First-principles data

1. rhombohedral LAO (No. 167), gallium interstitial migration, path: the lowest for long-range travel along one line, charge +3: r²SCAN (remark: rough, as the host's stress is far from linear; a rival form or path lies close; not checked against measurements) lowest eigenvalue of the saddle-point elastic dipole tensor relative to the orientation-averaged ground state (positive for lattice expansion) -4.4 eV, ΔP$_{2}$ (ΔP$_{1}$ ≤ ΔP$_{2}$ ≤ ΔP$_{3}$), principal values of the saddle-point elastic dipole minus the orientation-averaged ground-state dipole, positive = expansive -3.4 eV, largest principal value of the saddle-point elastic dipole tensor relative to the orientationally averaged ground-state dipole tensor (positive for lattice expansion) 28.4 eV
2. hexagonal lanthana (No. 164), boron interstitial migration, path: the lowest for long-range travel within one plane, charge -1: HSE (remark: a change of spin could lower the barrier; a rival form or path lies close; the supercell may bias an open shell's anisotropy; not checked against measurements) lowest eigenvalue of the saddle-point elastic dipole tensor relative to the orientation-averaged ground state (positive for lattice expansion) -12.2 eV, ΔP$_{2}$ (ΔP$_{1}$ ≤ ΔP$_{2}$ ≤ ΔP$_{3}$), principal values of the saddle-point elastic dipole minus the orientation-averaged ground-state dipole, positive = expansive -7.9 eV, largest principal value of the saddle-point elastic dipole tensor relative to the orientationally averaged ground-state dipole tensor (positive for lattice expansion) -3.2 eV
3. gallium arsenide, bromine interstitial migration, path: the lowest for long-range travel, charge +1: GGA-PBEsol (remark: the same calculation in r2SCAN missed its lab check) lowest eigenvalue of the saddle-point elastic dipole tensor relative to the orientation-averaged ground state (positive for lattice expansion) -0.5 eV, ΔP$_{2}$ (ΔP$_{1}$ ≤ ΔP$_{2}$ ≤ ΔP$_{3}$), principal values of the saddle-point elastic dipole minus the orientation-averaged ground-state dipole, positive = expansive 0.3 eV, largest principal value of the saddle-point elastic dipole tensor relative to the orientationally averaged ground-state dipole tensor (positive for lattice expansion) 6.7 eV
4. sphalerite (zinc sulphide), silicon interstitial migration, path: the lowest for long-range travel, charge 0: GGA-PBEsol (remark: a rival form or path lies close; a doubtful electronic state; not checked against measurements) lowest eigenvalue of the saddle-point elastic dipole tensor relative to the orientation-averaged ground state (positive for lattice expansion) -6.0 eV, ΔP$_{2}$ (ΔP$_{1}$ ≤ ΔP$_{2}$ ≤ ΔP$_{3}$), principal values of the saddle-point elastic dipole minus the orientation-averaged ground-state dipole, positive = expansive 0.1 eV, largest principal value of the saddle-point elastic dipole tensor relative to the orientationally averaged ground-state dipole tensor (positive for lattice expansion) 3.4 eV